monoclinic CsScPuBr6 [#5] | r2SCAN+rVV10 shifted to the HSE06 gap | refractive index at 589 nm (along a) 1.59 | refractive index at 589 nm (along b) 1.79 | refractive index at 589 nm (along c) 1.84
orthorhombic SrSnOTe [#62] | r2SCAN+rVV10 shifted to the HSE06 gap | refractive index at 589 nm (along a) 3.98 | refractive index at 589 nm (along b) 4.72 | refractive index at 589 nm (along c) 2.80